compound; space group; case; method; remark; result; observed
cotunnite-type SrH2; Pnma; -; DFT (PBEsol); -; harmonic average of the effective mass of holes over crystal directions 2.425 mₑ; -
Sr2Zr2SSe5; Amm2; -; SevenNet-l3i5 (machine-learned potential); -; enthalpy of formation -1.50 eV atom⁻¹; -
Pt₂RuNiGe₄; Pm; under 1.5 GPa; PET-OMat-S (machine-learned potential); -; volume per atom 15.5 Å^3/atom; -
NaInW2O8; P2; on the lattice of CuInW2O8; r2SCAN meta-GGA; -; harmonic average of the effective mass of holes over crystal directions 2.540 mₑ; -
ZrSnH₂; Pmm2; -; PET-OMat-S (machine-learned potential); "doubtful: it relaxed to a cell whose proportions differ from the given one's by over 8%; without LO-TO splitting"; ω_max(Γ) 1546 cm⁻¹; -
ordered MgS₀.₅Se₀.₅; R3̄m; -; DFT (PBE); -; volume per atom 19.4 Å^3/atom; -
CaZn₃O₄; R3m; -; DFT (PBEsol); doubtful: the cell is unstable against strain in DFT; "C11 170.2 GPa; C12 103.4 GPa; C13 80.54 GPa; C33 210.2 GPa; C44 -20.86 GPa"; -
InBr₃ (indium(III) bromide); R3̄; -; r2SCAN meta-GGA; -; calculated lowest direct bandgap 3.056 eV; -
Pd3Ni5; P2/m; -; MEAM (force field); -; "G_VRH 70.67 GPa; Hill Young's modulus EH 188.3 GPa"; -
cubic perovskite barium titanate; -; -; DFT-LDA; -; calculated energy band gap 1.72 eV; band gap = 3.41 eV (thermal gap from high-temperature equilibrium conductivity (above 600 C), conductivity minimum vs PO2)
CdPTe₃; C2/m; uniaxial strain ∥ [100]: -0.75%; PET-OMAD-S+D3(BJ) (machine-learned potential); -; volume per atom 27.3 Å^3/atom; -
CaCd₂ZnO₄; P3m1; -; MACE-MPA-0 (machine-learned potential); -; bulk elastic modulus 89 GPa; -
As₄O₃S₃; C2; -; MACE-MPA-0+D3(BJ) (machine-learned potential); -; "G_VRH 9.50 GPa; Hill Young's modulus EH 24.88 GPa; Poisson's ratio νH in the Hill approximation 0.310"; -
VAl₅; R3̄c; -; PET-MAD-S 1.6 (machine-learned potential); without LO-TO splitting; ω_max(Γ) 404 cm⁻¹; -
Nb₃W₂Mo₂; Fmm2; -; optB88-vdW; -; near-Fermi-level density of states (DOS, window half-width ≈ 0.2 eV) 0.676 states/eV per atom; -
CoAl2; P-3m1; -; DFT-LDA; -; lowest ω_opt(Γ) (< 0 if imaginary) 178.8 cm⁻¹; -